At the r2SCAN+rVV10 level, PhSH adsorbed on bare monoclinic WO3(001) (coverage 0.92 per nm², intact) shows a shortest S(adsorbate)-W(surface) bond length of 2.84 Å and a largest-magnitude change in S-C bond length on adsorption (signed) of 0.011 Å.

At the rev-vdW-DF2 level, SOCl2 adsorbed on bare W(110) (coverage 0.88 per nm², reacted: split into S (on W), O (on W) and 2 × Cl (on W), 1 S-O and 2 S-Cl bonds opened) shows a shortest S(adsorbate)-W(surface) bond length of 2.40 Å.